Computed values

We ran r²SCAN+rVV10 on a neutral molybdenum-on-tungsten antisite defect (next to 6 Se) in W$_{3}$MoSe$_{6}$Te$_{2}$ in Imm2, No. 44 (24-atom cell, from the pure elements) and found that its formation enthalpy is -0.43 eV.
When a two-dimensional (2D) nanosheet of Ag$_{2}$WSe$_{4}$ in I$\bar{4}$2m, No. 121 (2 layers) is calculated with HISS, the theoretical VBM–CBM gap is 1.93 eV.
We ran HISS on YScPt2 in P21/m and found that its DOS within ~0.4 eV of E$_{F}$ is 0.420 states/eV per atom.
When Lu substituting for Sc in Sc2PdAu in P4/mmm (1 in 16) is calculated with HSE06 hybrid DFT, the DOS within ~0.4 eV of E$_{F}$ is 0.529 states/eV per atom.
When a neutral copper vacancy defect (next to 6 Cu and 8 Zr) in Zr$_{4}$RhCu$_{3}$ in R$\bar{3}$m, No. 166 (32-atom cell, from the pure elements) is calculated with PET-OMat-S (machine-learned potential), the formation enthalpy is 1.13 eV.
When a neutral antimony vacancy defect (site 1 of 2) in Sc$_{4}$Sb$_{2}$PS in P2/m, No. 10 (32-atom cell) is calculated with r²SCAN+SOC, the DOS within ~0.4 eV of E$_{F}$ is 0.408 states/eV per atom.
We ran DFT-LDA on a (11$\bar{2}$0) slab of In$_{3}$GaPAs$_{3}$ in P3m1, No. 156 (10.5 Å film) (remark: doubtful: it includes the strain energy of another functional's geometry) and found that its surface formation energy is 0.59 J/m2.
When La$_{3}$Pd in Cmcm, No. 63 is calculated with r²SCAN+SOC, the DOS within ~0.4 eV of E$_{F}$ is 1.263 states/eV per atom.
When substitutional tin on the gallium site in Sr$_{4}$GaSi$_{3}$ in Pmm2, No. 25 (1 in 4) is calculated with PET-OMat-S (machine-learned potential), the substitutional energy is -0.36 eV.
When C2InSiTi4(11-20) in P-6m2 (film thickness 7.7 Å) is calculated with GGA-PBEsol, the surface formation energy is 2.52 J/m2.
We ran MS0 on substitutional selenium on the nitrogen site (site 2 of 2) in AuAgC$_{4}$N$_{4}$ in P2/c, No. 13 (1 in 16) and found that its total magnetic moment per cell is 1.002 μ_B and its largest atomic spin magnetic moment is 0.239 μ_B.
We ran HISS on a (100) slab of EuHBr in P4/nmm, No. 129 (8.1 Å film) and found that its valence band maximum below the vacuum level is 4.55 eV.